First-principles data

Crystal	Symmetry	System	Theory	Formation energy from the elements [eV/atom]
I3 Rb5 Sn2	C2	-	r2SCAN+rVV10	-1.1
Ag1 F6 Fe1 Pd1	R3	-	r2SCAN+U	-1.9
CaPt	Cmcm	-	PBE	-0.9
Cs2 Mn3 O4	Ibam	-	r2SCAN+rVV10	-1.8
Au3Cd3Ga	R3c	no spin	r²SCAN	-0.2
Ge1 Li8 Mg1	I41/a	spin-restricted	PBE	-0.2
As1 La1 O6 Ti1	P312	-	r²SCAN	-2.8
Br11 Hg5 Tl1	C2/m	-	r2SCAN+rVV10	-0.6
P4 S16	P-1	-	r2SCAN+D4	-0.1
GaCl (gallium(I) chloride)	Fm-3m	-	r2SCAN+U+rVV10	-0.6
Fe1 Mn1 Pt2	P4/mmm	-	r2SCAN+rVV10	-0.5
Sc2CoGe2	C2/m	-	r²SCAN	-0.8